| Compound | Space group | observed | Method | Result |
|---|---|---|---|---|
| YOBr | P4/nmm | - | rev-vdW-DF2 | density ρ 4.99 g/cm3; E_hull (compound itself excluded from the hull) -96 meV per atom |
| YPt3Ge | P4mm | - | r2SCAN | density ρ 13.29 g/cm3; E_hull (compound itself excluded from the hull) -1 meV per atom; E_coh per atom 5.99 eV per atom; electronic DOS g(EF) 0.39 per eV per atom |
| BiGa2Al(BO3)4 | C2 | - | r2SCAN | density ρ 5.29 g/cm3; E_hull (compound itself excluded from the hull) 5 meV per atom; E_coh per atom 5.90 eV per atom |
| palladium(II) nitrate | P2_1/c | - | r2SCAN+rVV10 | density ρ 3.63 g/cm3; E_hull (compound itself excluded from the hull) -32 meV per atom; E_coh per atom 3.81 eV per atom |
| CaF2-type AuIn2 | - | density 10.3 g/cm³ | PBE | density ρ 9.47 g/cm3; E_hull (compound itself excluded from the hull) -102 meV per atom; E_coh per atom 2.80 eV per atom; electronic DOS g(EF) 0.34 per eV per atom |
| La3CuAl5 | P-62m | - | r2SCAN | density ρ 4.71 g/cm3; E_hull (compound itself excluded from the hull) 55 meV per atom; E_coh per atom 4.18 eV per atom; electronic DOS g(EF) 0.59 per eV per atom |
| MgRh3Te6 | Pc | - | r2SCAN | density ρ 7.66 g/cm3; E_hull (compound itself excluded from the hull) 122 meV per atom; E_coh per atom 3.62 eV per atom; electronic DOS g(EF) 0.51 per eV per atom |
| NpPd2Si2 | I4/mmm | - | r2SCAN | density ρ 9.65 g/cm3; E_hull (compound itself excluded from the hull) -67 meV per atom; E_coh per atom 5.22 eV per atom; electronic DOS g(EF) 0.56 per eV per atom |
| CdI2-type magnesium iodide | P-3m1 | density 4.43 g/cm³ (298 K) | r2SCAN+rVV10 | density ρ 4.48 g/cm3; E_hull (compound itself excluded from the hull) -656 meV per atom |
| zirconium phosphite | P-3m1 | - | r2SCAN+rVV10 | density ρ 3.08 g/cm3; E_hull (compound itself excluded from the hull) -19 meV per atom; E_coh per atom 5.50 eV per atom |
| MgPt2In | Fm-3m | - | r2SCAN | density ρ 13.19 g/cm3; E_hull (compound itself excluded from the hull) 49 meV per atom; E_coh per atom 4.59 eV per atom; electronic DOS g(EF) 0.36 per eV per atom |
| BaPtP | P2_13 | - | r2SCAN | density ρ 8.52 g/cm3; E_hull (compound itself excluded from the hull) -141 meV per atom; E_coh per atom 4.95 eV per atom; electronic DOS g(EF) 0.32 per eV per atom |
| BaAuSb | P6_3/mmc | - | PBE | density ρ 7.93 g/cm3; E_hull (compound itself excluded from the hull) -159 meV per atom; E_coh per atom 3.48 eV per atom; electronic DOS g(EF) 0.04 per eV per atom |
| Li3SrAlO4 | P1 | - | r2SCAN+rVV10 | density ρ 3.42 g/cm3; E_hull (compound itself excluded from the hull) 21 meV per atom; E_coh per atom 5.11 eV per atom |
| LiTiBi | P4/nmm | - | r2SCAN+rVV10 | density ρ 6.71 g/cm3; E_hull (compound itself excluded from the hull) 36 meV per atom; E_coh per atom 3.41 eV per atom; electronic DOS g(EF) 0.28 per eV per atom |
| potassium hexafluoroplumbate | P-3m1 | - | r2SCAN+rVV10 | density ρ 4.79 g/cm3; E_hull (compound itself excluded from the hull) -14 meV per atom; E_coh per atom 3.80 eV per atom |